## monoclinic LaCN$_{2}$Br (#11), at 600 K
r2SCAN meta-GGA results
κ$_{ph}$ ∥ a: 2.3 W/m-K
lattice thermal conductivity along the b axis: 1.9 W/m-K
lattice thermal conductivity κ$_{l}$ in the c direction: 1.5 W/m-K

## hexagonal InPdY (#189)
r2SCAN meta-GGA results
pressure dependence ∂ν$_{i}$/∂P of the highest-frequency vibration: 3.3 cm-1/GPa
Grüneisen parameter γ$_{i}$ of the highest-wavenumber mode: 1.84
min. Grüneisen γ (modes ≥ 50 cm-1): 1.2
bulk modulus of elasticity: 95 GPa